Calculated properties

Calculations on vanadium diffusion via vacancies in MoSi2 in I4/mmm, no. 139 (on Mo's site, paired with a vacancy of Mo) with r2SCAN meta-GGA (remark: not checked against measurements; may not be converged with the cell's size) yield a solute–vacancy binding energy (positive = attractive) of 0.00 eV.

With r²SCAN+rVV10, we obtain for W(CO)6(ads) on clean Ti(0001) (coverage 0.84 per nm², intact) (remark: may include a change of the slab's magnetic state; the slab's magnetism is unchecked; the slab's magnetism is probably much exaggerated) a closest bonding distance of adsorbate W to surface Ti of 2.71 Å, a closest bonding distance of adsorbate O to surface Ti of 1.99 Å, a closest bonding distance of adsorbate C to surface Ti of 2.05 Å, a largest change in C-O bond length on adsorption of 0.308 Å and a largest change in W-C bond length on adsorption of 0.232 Å.

With rev-vdW-DF2 with HSE06 band edges, we obtain for Ni(Ga) in AlGa3P4 in P-43m, no. 215 (an ordered alloy, with the pure elements as reservoirs) (remark: not checked against measurements) an E_form (EF at midgap) of 1.59 eV and a most stable charge state with the Fermi level at midgap of -1 e.

Calculations on the vanadium interstitial in Ge-I (at the measured lattice, charge +2, spin 3/2, about Td symmetry, nucleus: Ge with 4 Ge at 2.45 to 2.52 Å and 1 V at 2.86 Å, 2.86 Å from the atom with the most spin, mean of 6 alike) with HSE06 hybrid DFT (remark: the isotropic part lacks core polarization) yield a germanium-73 hyperfine tensor eigenvalue closest to zero of 0.80 MHz, a ⁷³Ge A-tensor principal component (second largest in magnitude) of 1.47 MHz and a ⁷³Ge principal hyperfine coupling constant (largest in magnitude) of -2.03 MHz.